Simulation summary

DFT (r2SCAN) predicts that an Au-on-Zr substitution (Au_Zr) in monoclinic zirconium dioxide (P21/c) (charge state -3) has a Bader charge of one Zr atom 3.0 Å from the defect center of 2.61 e, an O Bader charge (mean of 2 atoms, 3.4 Å from defect centre) of -1.31 e, a Bader charge of one O atom 3.5 Å from the defect center of -1.37 e, a Bader charge of one Zr atom 3.5 Å from the defect center of 2.61 e, a Bader charge of one Zr atom 3.6 Å from the defect center of 2.63 e and a Zr Bader charge (mean of 2 atoms, 3.7 Å from defect centre) of 2.63 e.
DFT (r2SCAN) gives a Sn-on-Ga substitution complexed with a B-on-Ga substitution (Sn_Ga–B_Ga) in wurtzite gallium nitride (P63mc) (charge +1, C1 symmetry, local vibrational mode: the 7th highest of 7, in a phonon gap) (remark: its lab check passed, but had no case like this) a mode frequency (harmonic) of 448 cm^-1 and a harmonic local-mode frequency with boron-10 substituted for the defect's boron-11 atom of 452 cm^-1.